At the r2SCAN molecular dynamics level, the recoil ejection of SiH2 from the surface of H-passivated Si(110) (one H per top Si) with 1.6 per nm² of supplementary H (single trajectory, recoil energy 6.839 eV, whole SiH$_2$ group kicked along the outward surface normal, 2 Si–Si bonds to the surface, group's Si atom 1.30 Å below the topmost atom, 1.25 nm² cell, 0 K) shows a SiH$_2$ restoring force (t = 8.22 fs) of 2.79 eV/Å, a SiH$_2$ restoring force (t = 17.37 fs) of 3.63 eV/Å, a SiH$_2$ restoring force (t = 28.11 fs) of 3.45 eV/Å, a SiH$_2$ restoring force (t = 42.12 fs) of 2.10 eV/Å and a SiH$_2$ restoring force (t = 65.56 fs) of 0.40 eV/Å.